According to DD-r2SCAN, the point defect Zr_Ga in GaP (total spin moment of 1 μB in the 0 charge state and 2 μB in the -1 charge state) (remark: such values missed their lab check) has a 0 K emission peak width (FWHM) for capture of a CBM electron by the 0 charge state of 0.11 eV and a luminescence band width at 0 K for capture of a hole by the defect with charge -1 of 0.11 eV. At the r2SCAN-D4//ωB97X-D3(BJ) level, the gas-phase dissociative ionization e⁻ + Cu(nacnac)(OH2) → Cu(OH2) + nacnac⁺ (rearranged) + 2 e⁻ (nacnac: N,N'-dimethyl-2,4-pentanediiminato) (remark: not checked against measurements) shows a thermodynamic threshold energy at 0 K of 8.27 eV. According to transition-state theory on PBEsol with r2SCAN+rVV10's prefactor, a single Ga adatom on Al(111) (remark: the same calculation in r2SCAN+rVV10 missed its lab check on barriers; only a scale, as the barrier is under 3 kT) has a jump rate per path along the easiest diffusion direction at 25 °C of 3.2e+11 s⁻¹, a jump rate per path along the easiest diffusion direction at 100 °C of 4.6e+11 s⁻¹, a jump rate per path along the easiest diffusion direction at 250 °C of 6.9e+11 s⁻¹ and a jump rate per path along the easiest diffusion direction at 400 °C of 8.8e+11 s⁻¹. According to r2SCAN+rVV10//rev-vdW-DF2, Al(CH3)3 adsorbed on the Ru(10-15) surface precovered with 7.4 × 10^14 CH3/cm² (surface cell area 1.35 nm²) (remark: the same calculation in rev-vdW-DF2 missed its lab check on clean surfaces; a bond is so stretched that an adsorbate may be little more than its pieces; the layer rearranges into a higher form than its reference, and a lower one may exist; an adsorbed state may be short-lived) has a chemisorption or physisorption energy (negative if bound) of -1.63 eV. According to ωB97M-V//ωB97X-D3(BJ), the gas-phase dissociation GeF(hmds)⁺ → GeF + hmds⁺ (rearranged) (hmds: bis(trimethylsilyl)amido) (remark: not checked against measurements) has a D(0 K) of 1.20 eV. At the HSE06 on r2SCAN geometries level, an O atom (bonded to 2 In and 2 Zn; 2.47 Å from the defect) at interstitial H (charge -1; as H on metal; nearest metals Zn at 1.6 Å, In at 2.0 Å, In at 2.7 Å, Zn at 2.7 Å and Zn at 2.8 Å) in amorphous In-Zn-O with In:Zn = 1:1 (remark: such values missed their lab check; a learned potential made the glass; usually not the lowest form at this charge; includes a lasting rearrangement of the glass) shows a ¹⁷O C_Q of -1.37 MHz. At the r2SCAN molecular dynamics level, the recoil ejection of Cl from the surface of Si0.5Ge0.5(100) (2×1), H-capped on every dimer atom, with 1.6 nm⁻² of the H exchanged for Cl (1.22 nm² slab at 0 K, outermost Cl with 1 bond to substrate Si, launched at 4.993 eV along the outward normal, single run) shows a local magnetic moment in the atomic spheres of the Cl at 10.19 fs of 0.00 μ_B, a local magnetic moment in the atomic spheres of the Cl at 22.5 fs of 0.00 μ_B, a local magnetic moment in the atomic spheres of the Cl at 35.7 fs of 0.00 μ_B, a local magnetic moment in the atomic spheres of the Cl at 53.3 fs of 0.30 μ_B and a local magnetic moment in the atomic spheres of the Cl at 77.5 fs of 0.43 μ_B. At the PBEsol on HSE06 geometries level, the N_O-Zr_Si complex in α-quartz SiO2 (charge +2, spin 1/2, about C1 symmetry, nucleus: Si with 3 O at 1.58 to 1.69 Å and 1 N at 1.79 Å, 1.79 Å from the atom with the most spin) shows an integrated spin magnetization in the atom's Voronoi volume of 0.012 electrons. At the r2SCAN molecular dynamics level, the recoil ejection of SiBr from the surface of Si(100)-(2×1), with one H on each dimer atom, then modified (H replaced by Br: 5.1 per nm²) (kick along the outward normal to the group SiBr as a whole, which has 3 Si-Si bonds to the surface and whose Si lies 2.08 Å below the highest atom, 1.18 nm² cell at 0 K, one trajectory after a recoil of 17.54 eV) shows a local moment μ(SiBr) (within atomic spheres, t = 9.35 fs) of 0.00 μ_B, a local moment μ(SiBr) (within atomic spheres, t = 19.14 fs) of 0.00 μ_B, a local moment μ(SiBr) (within atomic spheres, t = 29.24 fs) of 0.00 μ_B, a local moment μ(SiBr) (within atomic spheres, t = 39.75 fs) of 0.24 μ_B, a local moment μ(SiBr) (within atomic spheres, t = 52.6 fs) of 0.15 μ_B and a local moment μ(SiBr) (within atomic spheres, t = 64.23 fs) of 0.13 μ_B. At the r2SCAN+rVV10 level, the etch step *ZnF + *O + HF(g) + HF(g) → *ZnF-F + *O-H + HF(g), where F is shared with Zn and Zn (HF splitting its H-F bond over ZnF and O, with a second HF as the proton's relay) on fluorinated wurtzite ZnO(10-10) with 11.9 F per nm² (initial Zn coordination: O at 1.88, O at 1.93, O at 1.99, F at 2.05 Å, lateral cell area 1.34 nm²) (remark: the saddle covers only a later part of the step; the saddle may be that of another motion; the surface is metastable, as it has a lower form) shows an outward dipole moment of the cell at the TS relative to the unreacted surface of -0.10 e Å. According to harmonic transition-state theory on RPBE//rev-vdW-DF2, the reaction Rh(cod)(Cp)* → Rh(Cp)* + cod* on Rh(211) (cod: 1,5-cyclooctadiene) (remark: an adsorbate's ring lies on the surface, and has nearly left its metal; DFT didn't follow the whole path) has a log10 of the reverse reaction rate per site in s⁻¹ at unit coverages and 300 °C of -8.2. According to r²SCAN, the O_As-H_i complex in AlAs (charge +2, Cs symmetry, local vibrational mode: the 5th highest of 7) has a fractional contribution to the mode's kinetic energy from the larger contributor of 2 aluminum atoms 1.93 Å from the defect's oxygen of 0.28, a KE(Al)/KE(mode) for Al at 1.93 Å from defect O (lower ratio of 2 such atoms) of 0.28, a proportion of the vibrational mode's kinetic energy localised on the oxygen of the defect of 0.26, a proportion of the vibrational mode's kinetic energy localised on the hydrogen of the defect of 0.03 and a tilt of the defect O atom's oscillation direction away from ⟨100⟩ of 23 °.